Computed values

rev-vdW-DF2 run on a 3-atom Rh cluster on bare wurtzite ZnO(10-10), lowest form found, unreacted with the surface (remark: the same calculation in r2SCAN+rVV10 missed its lab check) finished: per-atom dissociation energy of the supported cluster into isolated adatoms = 1.22 eV, E_form per atom (vs. bulk metal) = 2.35 eV, binding energy per atom relative to free atoms (positive = bound) = 3.76 eV
HSE06+D3(BJ)//r2SCAN+rVV10 run on Cu_2 cluster on the clean InP(110) surface, lowest total energy among the structures sampled, no cluster-surface reaction (remark: the same calculation in r2SCAN+rVV10 missed its lab check; an atom lies within the surface; includes the cost of raising sunken adatoms to the surface; rests on an intact structure that is metastable against reacting with the surface) finished: per-atom dissociation energy of the supported cluster into isolated adatoms = 0.51 eV, E_detach (one atom to an isolated adatom) = 1.02 eV
r2SCAN+rVV10 run on molybdenum cluster (n = 4) on a monolayer MoS2 support, lowest total energy among the structures sampled, no cluster-surface reaction (remark: this method missed its lab check; rests on an intact structure that is metastable against reacting with the surface) finished: per-atom dissociation energy of the supported cluster into isolated adatoms = 1.82 eV, E_detach (one atom to an isolated adatom) = 3.04 eV, E_form per atom (vs. bulk metal) = 3.01 eV, binding energy per atom relative to free atoms (positive = bound) = 2.97 eV, energy to split into supported clusters of 2 and 2 atoms = 3.65 eV
DFT (PBEsol) run on W_6 on clean distorted-cubic TaN(100), lowest total energy among the structures sampled, no cluster-surface reaction (remark: the same calculation in r2SCAN+rVV10 missed its lab check; rests on an intact structure that is metastable against reacting with the surface; a soft, vacancy-free slab, unlike the real crystal) finished: per-atom dissociation energy of the supported cluster into isolated adatoms = 1.99 eV, E_detach (one atom to an isolated adatom) = 1.98 eV, E_form per atom (vs. bulk metal) = 2.08 eV, binding energy per atom relative to free atoms (positive = bound) = 7.06 eV, energy to split into supported clusters of 4 and 2 atoms = 2.42 eV, energy to split into supported clusters of 3 and 3 atoms = 3.49 eV
r2SCAN+rVV10 run on Au_6 cluster on the bare WC(0001) surface with W as the outermost layer, lowest total energy among the structures sampled, no cluster-surface reaction (remark: this method missed its lab check; a larger cell may hold a lower, longer shape) finished: per-atom dissociation energy of the supported cluster into isolated adatoms = 0.04 eV, E_detach (one atom to an isolated adatom) = 0.12 eV, E_form per atom (vs. bulk metal) = -0.38 eV, binding energy per atom relative to free atoms (positive = bound) = 4.20 eV, energy to split into supported clusters of 4 and 2 atoms = 0.26 eV, energy to split into supported clusters of 3 and 3 atoms = 0.36 eV
RPBE run on Ti ad-cluster of 5 atoms on Cu(100), lowest total energy among the structures sampled, no cluster-surface reaction (remark: the same calculation in r2SCAN+rVV10 missed its lab check) finished: per-atom dissociation energy of the supported cluster into isolated adatoms = 0.81 eV, E_detach (one atom to an isolated adatom) = 0.86 eV, E_form per atom (vs. bulk metal) = 0.93 eV, binding energy per atom relative to free atoms (positive = bound) = 3.89 eV, energy to split into supported clusters of 3 and 2 atoms = 1.09 eV
r2SCAN+rVV10 run on Rh ad-cluster of 5 atoms on Ir(111), lowest total energy among the structures sampled, no cluster-surface reaction (remark: this method missed its lab check; its magnetic state differs between methods) finished: per-atom dissociation energy of the supported cluster into isolated adatoms = 0.62 eV, E_form per atom (vs. bulk metal) = 0.68 eV, binding energy per atom relative to free atoms (positive = bound) = 5.11 eV, energy to split into supported clusters of 3 and 2 atoms = 1.09 eV
r2SCAN+rVV10 run on 3-atom Ru cluster on TiN(111) terminated by a complete F layer at the positions of the next N layer, energetically lowest form found, including reactive binding to the surface (remark: this method missed its lab check; it reacts with the surface, and a lower structure may well be missing; an idealized termination) finished: per-atom dissociation energy of the supported cluster into isolated adatoms = 1.38 eV, E_form per atom (vs. bulk metal) = 2.69 eV, binding energy per atom relative to free atoms (positive = bound) = 3.98 eV
r2SCAN+rVV10 run on 3-atom Pd cluster on hydroxylated α-Al2O3(0001), with 15.3 bridging OH per nm², lowest total energy among the structures sampled, no cluster-surface reaction (remark: this method missed its lab check) finished: per-atom dissociation energy of the supported cluster into isolated adatoms = 0.66 eV, E_detach (one atom to an isolated adatom) = 1.66 eV, binding energy per atom relative to free atoms (positive = bound) = 2.04 eV
r2SCAN+rVV10 run on a 3-atom Cu cluster on monolayer h-BN, lowest form found, unreacted with the surface (remark: this method missed its lab check) finished: per-atom dissociation energy of the supported cluster into isolated adatoms = 1.17 eV, E_detach (one atom to an isolated adatom) = 1.36 eV, E_form per atom (vs. bulk metal) = 2.39 eV, binding energy per atom relative to free atoms (positive = bound) = 1.75 eV
DFT (PBEsol) run on a 2-atom Ru cluster on Ag(111), lowest form found, unreacted with the surface (remark: the same calculation in r2SCAN+rVV10 missed its lab check) finished: per-atom dissociation energy of the supported cluster into isolated adatoms = 1.24 eV, E_detach (one atom to an isolated adatom) = 2.48 eV, E_form per atom (vs. bulk metal) = 3.48 eV, binding energy per atom relative to free atoms (positive = bound) = 4.29 eV
DFT (PBEsol) run on Sb_5 supported on CH3-passivated Si(111), every top-layer Si atom capped by a single CH3, lowest total energy among the structures sampled, no cluster-surface reaction (remark: the same calculation in r2SCAN+rVV10 missed its lab check) finished: per-atom dissociation energy of the supported cluster into isolated adatoms = 2.44 eV, E_detach (one atom to an isolated adatom) = 1.79 eV, binding energy per atom relative to free atoms (positive = bound) = 2.49 eV, energy to split into supported clusters of 3 and 2 atoms = 2.61 eV
DFT (PBEsol) run on 6-atom Sb cluster on α-cristobalite SiO2(101) with 4.9 F per 100 Å², lowest total energy among the structures sampled, no cluster-surface reaction (remark: the same calculation in r2SCAN+rVV10 missed its lab check) finished: per-atom dissociation energy of the supported cluster into isolated adatoms = 2.57 eV, E_detach (one atom to an isolated adatom) = 3.14 eV, binding energy per atom relative to free atoms (positive = bound) = 2.59 eV, energy to split into supported clusters of 4 and 2 atoms = 1.45 eV, energy to split into supported clusters of 3 and 3 atoms = 3.19 eV
DFT (PBEsol) run on In ad-cluster of 3 atoms on Mo(110), lowest total energy among the structures sampled, no cluster-surface reaction (remark: the same calculation in r2SCAN+rVV10 missed its lab check) finished: per-atom dissociation energy of the supported cluster into isolated adatoms = 0.17 eV, E_detach (one atom to an isolated adatom) = 0.25 eV, binding energy per atom relative to free atoms (positive = bound) = 3.51 eV
r2SCAN+rVV10 run on Ni_4 cluster on the clean ZrN(100) surface, lowest total energy among the structures sampled, no cluster-surface reaction (remark: this method missed its lab check; the flat form isn't level) finished: per-atom dissociation energy of the supported cluster into isolated adatoms = 0.54 eV, E_detach (one atom to an isolated adatom) = 0.89 eV, E_form per atom (vs. bulk metal) = 0.99 eV, binding energy per atom relative to free atoms (positive = bound) = 3.86 eV, energy to split into supported clusters of 2 and 2 atoms = 0.64 eV
RPBE run on Mo ad-cluster of 5 atoms on Rh(111), lowest total energy among the structures sampled, no cluster-surface reaction (remark: the same calculation in r2SCAN+rVV10 missed its lab check) finished: per-atom dissociation energy of the supported cluster into isolated adatoms = 0.37 eV, E_form per atom (vs. bulk metal) = 0.94 eV, binding energy per atom relative to free atoms (positive = bound) = 4.71 eV, energy to split into supported clusters of 3 and 2 atoms = 0.94 eV
DFT (PBEsol) run on Pd ad-cluster of 6 atoms on Ru(0001), lowest total energy among the structures sampled, no cluster-surface reaction (remark: the same calculation in r2SCAN+rVV10 missed its lab check; a larger cell may hold a lower, longer shape) finished: per-atom dissociation energy of the supported cluster into isolated adatoms = 0.39 eV, E_detach (one atom to an isolated adatom) = 0.63 eV, E_form per atom (vs. bulk metal) = -0.05 eV, binding energy per atom relative to free atoms (positive = bound) = 4.50 eV, energy to split into supported clusters of 4 and 2 atoms = 0.94 eV, energy to split into supported clusters of 3 and 3 atoms = 0.91 eV
RPBE run on 6-atom tantalum cluster on the bare (001) face of β-Mo2N, lowest total energy among the structures sampled, no cluster-surface reaction (remark: the same calculation in r2SCAN+rVV10 missed its lab check; a larger cell may hold a lower, longer shape; rests on an intact structure that is metastable against reacting with the surface) finished: per-atom dissociation energy of the supported cluster into isolated adatoms = 0.91 eV, E_detach (one atom to an isolated adatom) = 1.18 eV, E_form per atom (vs. bulk metal) = 1.17 eV, binding energy per atom relative to free atoms (positive = bound) = 6.31 eV, energy to split into supported clusters of 4 and 2 atoms = 1.71 eV, energy to split into supported clusters of 3 and 3 atoms = 2.32 eV
HSE06+D3(BJ)//r2SCAN+rVV10 run on a 2-atom Co cluster on bare β-Si3N4(0001), lowest form found, unreacted with the surface (remark: the same calculation in r2SCAN+rVV10 missed its lab check; the surface is metastable, as it has a lower form) finished: per-atom dissociation energy of the supported cluster into isolated adatoms = -0.28 eV, E_detach (one atom to an isolated adatom) = -0.55 eV, binding energy per atom relative to free atoms (positive = bound) = 3.73 eV
DFT (PBEsol) run on rhenium cluster (n = 2) on a monolayer WSe2 support, lowest total energy among the structures sampled, no cluster-surface reaction (remark: the same calculation in r2SCAN+rVV10 missed its lab check; rests on an intact structure that is metastable against reacting with the surface) finished: per-atom dissociation energy of the supported cluster into isolated adatoms = 1.93 eV, E_detach (one atom to an isolated adatom) = 3.86 eV, E_form per atom (vs. bulk metal) = 5.34 eV, binding energy per atom relative to free atoms (positive = bound) = 3.44 eV
r2SCAN+rVV10 run on Cu ad-cluster of 2 atoms on Pt(111), lowest total energy among the structures sampled, no cluster-surface reaction (remark: this method missed its lab check; the program warned about an electronic state) finished: per-atom dissociation energy of the supported cluster into isolated adatoms = 0.04 eV, E_detach (one atom to an isolated adatom) = 0.09 eV, E_form per atom (vs. bulk metal) = 0.36 eV, binding energy per atom relative to free atoms (positive = bound) = 3.77 eV
DFT (PBEsol) run on Ru ad-cluster of 4 atoms on Ta(110), lowest total energy among the structures sampled, no cluster-surface reaction (remark: the same calculation in r2SCAN+rVV10 missed its lab check) finished: per-atom dissociation energy of the supported cluster into isolated adatoms = -0.05 eV, E_detach (one atom to an isolated adatom) = 0.02 eV, E_form per atom (vs. bulk metal) = 0.09 eV, binding energy per atom relative to free atoms (positive = bound) = 7.68 eV, energy to split into supported clusters of 2 and 2 atoms = 0.19 eV
DFT (PBEsol) run on Ag_6/graphene, lowest total energy among the structures sampled, no cluster-surface reaction (remark: the same calculation in r2SCAN+rVV10 missed its lab check) finished: per-atom dissociation energy of the supported cluster into isolated adatoms = 1.59 eV, E_detach (one atom to an isolated adatom) = 2.37 eV, E_form per atom (vs. bulk metal) = 1.40 eV, binding energy per atom relative to free atoms (positive = bound) = 1.69 eV, energy to split into supported clusters of 4 and 2 atoms = 2.00 eV, energy to split into supported clusters of 3 and 3 atoms = 2.62 eV
r2SCAN+rVV10 run on a 3-atom Ag cluster on bare GaAs(110), lowest form found, unreacted with the surface (remark: this method missed its lab check; the program warned about an electronic state) finished: per-atom dissociation energy of the supported cluster into isolated adatoms = 0.44 eV, E_detach (one atom to an isolated adatom) = 0.39 eV, E_form per atom (vs. bulk metal) = 0.86 eV, binding energy per atom relative to free atoms (positive = bound) = 2.31 eV
r2SCAN+rVV10 run on W_4 cluster on the clean TiC(100) surface, lowest total energy among the structures sampled, no cluster-surface reaction (remark: this method missed its lab check) finished: per-atom dissociation energy of the supported cluster into isolated adatoms = 1.21 eV, E_form per atom (vs. bulk metal) = 2.12 eV, binding energy per atom relative to free atoms (positive = bound) = 6.23 eV, energy to split into supported clusters of 2 and 2 atoms = 4.32 eV